First-principles data

Compound & Case & Method & Remark & Nuclear quadrupole coupling constant C_Q of ⁷¹Ga [MHz] & Quadrupolar asymmetry parameter η$_Q$ \\
\hline
amorphous In-Ga-Zn oxide (In:Ga:Zn = 2:3:1) & Ga atom (bonded to 4 O; 3.73 Å from the defect) at interstitial H (charge +1; as a hydroxyl; nearest metals Ga at 2.4 Å, In at 2.6 Å, In at 2.9 Å, Zn at 3.0 Å and Ga at 3.1 Å) & DFT (r2SCAN) & such values missed their lab check; a learned potential made the glass; includes a lasting rearrangement of the glass & -20.1 & 0.57 \\